Computed values

VMo4 (space group Fmmm)
functional: PET-OMAD-S (machine-learned potential)
bulk modulus: 243 GPa

GeV2O4 (space group I212121)
functional: r2SCAN meta-GGA
net moment: 0.00 μB/atom

ordered Sc0.5In0.5N (space group Cm)
functional: PW91
remark: doubtful: it includes the strain energy of another functional's geometry
energy of formation: -0.83 eV/atom

ScGaS2Se (space group P2/m)
functional: DFT (PBEsol)
volume: 21.6 Å³/atom

CuAl5 (space group R-3c)
functional: EAM (force field)
shear modulus (Hill average): 32.45 GPa
Young's modulus (Hill average): 87.05 GPa
elastic constant C11: 149.8 GPa
elastic constant C12: 77.68 GPa
elastic constant C13: 63.01 GPa
elastic constant C33: 123.7 GPa

ordered Mg0.75Zn0.25O (space group Cmmm), biaxially strained by +2.4% in the (001) plane, cell otherwise fixed
functional: DFT (PBE)
energy relative to the unstrained cell: 12.62 meV/atom
mean in-plane stress, positive in tension: 8.189 GPa

In3AuSn (space group Cm), -1.2% biaxial strain in the (001) plane
functional: DFT (PBEsol)
remark: doubtful
energy relative to the unstrained cell: 1.537 meV/atom

graphite (carbon) (space group P63/mmc), biaxially strained by +3% in the (0001) plane, cell otherwise fixed
functional: rVV10
remark: doubtful
lowest optical phonon at the zone centre (negative if imaginary): -47.31 cm⁻¹